CHGNet 0.3.0 (machine-learned potential) gives tetragonal BiScBa$_2$N$_6$ (space group No. 123) (uniaxially strained by +2.4% along [110]) a V/N of 16.7 Å3/atom.